Calculated properties

## MgIn2SnP4 (I-42m)
G0W0 with spin-orbit coupling results
computed band-gap energy: 1.9 eV

## I4 Li3 Na1 (Pmn21)
r²SCAN results
computed band-gap energy: 4.8 eV

## Rb1 Sb1 Sn1 (P63mc)
r2SCAN+rVV10 results
computed band-gap energy: 0.5 eV

## F1 O2 Rb1 Se1 (Cm)
r²SCAN results
computed band-gap energy: 3.0 eV

## cesium tin fluoride (CsSnF3) (R3c)
HSE06 results
computed band-gap energy: 4.6 eV

## Ho7 In1 (Fm-3m)
r²SCAN results
remark: 4f levels left out
computed band-gap energy: 0.0 eV

## Ba2 Hg1 N2 Zn1 (I4/mmm)
r²SCAN results
computed band-gap energy: 0.1 eV

## F2 N3 P2 Tl1 (P321)
HSE06 results
computed band-gap energy: 5.6 eV

## I2 Te3 (C2/m)
optB86b-vdW results
computed band-gap energy: 0.2 eV

## Al1 Ge1 Li1 (P4/nmm)
r²SCAN results
computed band-gap energy: 0.0 eV

## Br1 Cl1 Cs1 F1 (P4mm)
HSE06 results
computed band-gap energy: 3.7 eV

## KGeBr3 (Pna21)
r2SCAN+rVV10 results
computed band-gap energy: 2.3 eV

## Y3Rh (Pnma)
r2SCAN+D4 results
computed band-gap energy: 0.0 eV
experiment: band gap 0 eV (a metal, no gap)

## Zr2SnO6 (C2/m)
r2SCAN+rVV10 results
computed band-gap energy: 3.3 eV

## Nb1 S6 Ta1 (P-1)
evGW0 results
computed band-gap energy: 0.9 eV

## Te2 Ti1 Zr1 (P-3m1)
r2SCAN+rVV10 results
computed band-gap energy: 0.0 eV

## Fr2 O3 Po1 (P21/c)
an optimally tuned hybrid with spin-orbit coupling results
computed band-gap energy: 5.2 eV

## In4 Sr1 (I4/m)
PBEsol results
computed band-gap energy: 0.0 eV

## β-strontium cyanamide
r2SCAN+rVV10 results
computed band-gap energy: 3.5 eV

## Ge1 Se3 Sn2 (P3m1)
r2SCAN+rVV10 results
computed band-gap energy: 0.3 eV

## Ca1 In2 N2 (P63/mmc)
an optimally tuned hybrid with spin-orbit coupling results
computed band-gap energy: 1.2 eV

## RbAgBi2O4 (C2/m)
DD-r2SCANH with spin-orbit coupling results
computed band-gap energy: 3.7 eV

## I2 Li1 O4 Sb3 (P1)
HSE06 results
computed band-gap energy: 2.9 eV

## Ba2 O6 Pd1 Ti1 (Fm-3m)
HSE06 results
computed band-gap energy: 2.1 eV

## TlAlMo2O8 (P-3m1)
DD-r2SCANH with spin-orbit coupling results
computed band-gap energy: 6.6 eV

## N2 Sr1 Th1 (R-3m)
HSE06 results
computed band-gap energy: 1.9 eV

## K1 Na1 O4 S1 (Cmcm)
r²SCAN results
computed band-gap energy: 5.9 eV

## B3 Dy3 Na2 O10 (Cm)
r²SCAN results
remark: 4f levels left out
computed band-gap energy: 4.1 eV

## In7 Lu1 P8 S32 (I-4)
r2SCAN+rVV10 results
computed band-gap energy: 2.6 eV

## I4 Rb1 Tl1 (I4mm)
r²SCAN results
computed band-gap energy: 1.9 eV

## strontium oxide (SrO) (P63/mmc)
HSE06 results
computed band-gap energy: 5.0 eV
experiment: SrO (Fm-3m): band gap 5.7 eV

## Ir1 P1 Y1 (P63/mmc)
r²SCAN results
computed band-gap energy: 0.0 eV